Within vdW-DF2, a two-dimensional structure of ordered Hf0.5Zr0.5S2 (space group C2/m) (layer count 2) is found to have an IP of 6.58 eV.
Within PBEsol, a neutral bromine-on-chlorine antisite defect (BrCl) in a sheet of Ti2N2ClBr (24-atom host supercell) (remark: doubtful) is found to have an IP of 6.21 eV.
Within r2SCAN+rVV10, the (110) zinc blende Si0.5Ge0.5 surface (film thickness: 3.9 Å, termination: H) is found to have an IP of 5.14 eV.
Within HSE06@PBE, a film, in (010) orientation, of cadmium orthostannate (Cd2SnO4) (thickness ~10 Å, Ge replacing the outermost Cd atoms) is found to have an IP of 6.75 eV.
the (11-20) HfSiC2 surface (space group R3m) (4.9 Å thick layer) was studied in PBEsol, where its IP equals 3.76 eV.
The (11-20) surface of Ga2AlP2As (space group P3m1) (5.9 Å film) was studied in PBEsol, where its IP equals 5.38 eV.
Within PBE, a two-dimensional structure of ReVSe4 is found to have an IP of 5.16 eV.
Within PBEsol, the (110) ordered PbSe0.5Te0.5 surface (space group Pmc2_1) (9.5 Å thick layer) is found to have an IP of 4.47 eV.
The (001) surface of Cd2As3I (space group C2/c) (7.8 Å film) was studied in revPBE, where its IP equals 4.62 eV.
the (11-20) GaInPSb surface (space group R3m) (4.3 Å thick layer) was studied in LDA, where its IP equals 5.30 eV.
Within PBEsol, the (010) surface of In2AlP2As (space group Cm) (10.3 Å film) is found to have an IP of 5.23 eV.
Within PBE, the (010) face of hafnium orthosilicate (HfSiO4) (space group Cmmm) (9.8 Å thick layer) is found to have an IP of 6.76 eV.